First-principles data

- FePt₃ (R3̄m): PBEsol+DMFT largest persistent d-electron local moment in the paramagnet 2.756 μB, largest instantaneous d-shell magnetic moment 2.939 μB
- CoS (P42/mmc): PBEsol+DMFT largest persistent d-electron local moment in the paramagnet 0.576 μB, largest instantaneous d-shell magnetic moment 1.490 μB, quasi-particle mass in units of the bare band mass 2.163